Simulation summary

CuBe2ScO4 (space group P-3m1), (11-20) surface
functional: DFT-r2SCAN
surface energy per unit area: 0.67 J/m^2

Li2MgNi3O8 (space group R-3m), (10-14) surface, no spin
functional: DFT-r2SCAN
remark: may be polar
surface energy per unit area: 1.83 J/m^2

Cd2SiO4 (space group R-3), (21-31) surface
functional: r2SCAN+rVV10
surface energy per unit area: 0.96 J/m^2

RbSn (space group I41/acd), (112) surface
functional: DFT-r2SCAN
surface energy per unit area: 0.19 J/m^2

(100)-oriented MoC surface (space group P2$_{1}$3, no. 198)
functional: DFT-r2SCAN
surface energy per unit area: 1.86 J/m^2

TiCr2 (space group Fd-3m), (100) surface, no spin
functional: DFT-r2SCAN
surface energy per unit area: 3.26 J/m^2

(20$\bar{2}$1)-oriented ReAu$_{5}$Bi$_{6}$Sb$_{6}$ surface (space group P$\bar{3}$, no. 147)
functional: DFT-r2SCAN
remark: perhaps lowered by a distortion
surface energy per unit area: 0.50 J/m^2

(110)-oriented Ba$_{4}$Sr$_{4}$Zn$_{4}$TaW$_{3}$O$_{24}$ surface (space group P$\bar{4}$3m, no. 215)
functional: DFT-r2SCAN
surface energy per unit area: 1.01 J/m^2

(112)-oriented Mn$_{2}$CoSn surface (space group Imm2, no. 44)
functional: DFT-r2SCAN
surface energy per unit area: 1.03 J/m^2

(11$\bar{2}$0)-oriented Sn$_{2}$GeO$_{6}$ surface (space group P321, no. 150)
functional: r2SCAN+rVV10
surface energy per unit area: 1.87 J/m^2

(311)-oriented CsAu surface (space group Fm$\bar{3}$m, no. 225)
functional: r2SCAN+rVV10
surface energy per unit area: 0.28 J/m^2

(301)-oriented AcSBr surface (space group Pnma, no. 62)
functional: r2SCAN+rVV10
surface energy per unit area: 0.65 J/m^2

(31$\bar{2}$)-oriented Ba$_{4}$WO$_{7}$ surface (space group C2/c, no. 15)
functional: DFT-r2SCAN
surface energy per unit area: 0.63 J/m^2

(10$\bar{1}$0)-oriented HfTi$_{2}$WC$_{4}$ surface (space group P6$_{3}$/mmc, no. 194)
functional: DFT-r2SCAN
surface energy per unit area: 2.49 J/m^2

(11$\bar{2}$)-oriented Y$_{2}$Be$_{2}$O$_{5}$ surface (space group C2/c, no. 15)
functional: DFT-r2SCAN
remark: may be polar
surface energy per unit area: 1.48 J/m^2

(10$\bar{2}$)-oriented KLa$_{4}$InTe$_{4}$ surface (space group P2/m, no. 10)
functional: r2SCAN+rVV10
surface energy per unit area: 0.56 J/m^2

TbIrSi (space group Pnma), (101) surface
functional: DFT-PBEsol
surface energy per unit area: 1.37 J/m^2

(100)-oriented Na$_{23}$LiGe$_{2}$Si$_{9}$O$_{32}$(O$_{2}$)$_{2}$ surface (space group P1, no. 1)
functional: DFT-r2SCAN
surface energy per unit area: 0.41 J/m^2

(001)-oriented ScZr$_{2}$Al surface (space group P4/mmm, no. 123)
functional: DFT-r2SCAN
surface energy per unit area: 1.61 J/m^2

(112)-oriented PtCu$_{2}$Au$_{5}$ surface (space group P4/mmm, no. 123)
functional: DFT-r2SCAN
surface energy per unit area: 1.12 J/m^2

Be4BPS4 (space group Pmn21), (010) surface
functional: DFT-r2SCAN
surface energy per unit area: 0.71 J/m^2

(01$\bar{1}$2)-oriented KSr$_{2}$NClF surface (space group P3m1, no. 156)
functional: DFT-r2SCAN
surface energy per unit area: 0.37 J/m^2

(301)-oriented BaIr$_{4}$As$_{12}$ surface (space group Im$\bar{3}$, no. 204)
functional: r2SCAN+rVV10
surface energy per unit area: 1.19 J/m^2

PbHfO3 (space group R-3), (0001) surface
functional: DFT-r2SCAN
surface energy per unit area: 0.04 J/m^2